{"formula": "tetragonal BSi2Bi", "sg": "I-42d, tetragonal", "xc": "PBEsol", "lowest zone-center optical phonon frequency (negative if imaginary) [1/cm]": 75.59}
{"formula": "VMoSi3Ge", "sg": "Cm", "case": "+4.5% biaxial strain in the (100) plane", "xc": "vdW-DF2", "near-Fermi-level density of states (DOS, window half-width ≈ 0.2 eV) [states/eV per atom]": 0.446, "E_strained − E_unstrained [meV atom⁻¹]": 48.92, "average in-plane stress (tensile positive) [GPa]": 10.87}
{"formula": "anatase-type TaNO", "case": "-4.5% biaxial strain in the (001) plane", "xc": "optB88-vdW", "E_strained − E_unstrained [meV atom⁻¹]": 56.18, "average in-plane stress (tensile positive) [GPa]": -13.39}
{"formula": "tetragonal Sc2Ca3O6", "sg": "I4/mmm, tetragonal", "xc": "vdW-DF2", "remark": "doubtful", "effective mass of electrons [m0]": 1.63}